2H-Se<sub>2</sub>W, O<sub>Se</sub>–v<sub>W</sub> complex, 2H polytype, at the measured lattice, charge -2, C1 but nearly Cs symmetry by r²SCAN (remark: the ground state's spin is unsure) -> O–W separation averaged over 2 neighbours of the defect's oxygen atom (72-site supercell, single-k-point sampling) 1.953 Å, total magnetic moment (spin contribution) 0 μ_B